2H-MoS2 [P63/mmc], Ba on Mo's site by DD-RSH-CAM (remark: this charge state isn't settled) -> shortest Ba–S separation, defect charge 0 2.66 Å, magnitude of the Ba displacement from its lattice site for defect charge 0 0.87 Å, shortest Ba–S separation, defect charge -1 2.68 Å, magnitude of the Ba displacement from its lattice site for defect charge -1 0.68 Å, shortest Ba–S separation, defect charge -4 2.74 Å, magnitude of the Ba displacement from its lattice site for defect charge -4 0.13 Å